| crystal | symmetry | method | γ_surf [J m-2] |
|---|---|---|---|
| Sc3Ga5O12 (110) | P-1 | r2SCAN meta-GGA | 0.65 |